Computed values

Formula, Space group, Functional, Result
AgCuO, Cmme, DFT (PBE), cell parameter a 6.045 Å; lattice constant b 7.533 Å; cell parameter along the c axis 4.145 Å; calculated density 6.595 g/cc; ⟨d_NN⟩ 1.937 Å; shortest Cu–X distance (X in the first shell) 1.829 Å
SnHfO3, No. 148, rev-vdW-DF2, conduction-band effective mass 0.98 m0